Ga6NP5 (P3m1), +1% biaxial strain in the (0001) plane, other dimensions held by GFN1-xTB (tight binding) -> E(ε) − E(0) 2.231 meV atom⁻¹, average in-plane stress (tensile positive) 1.661 GPa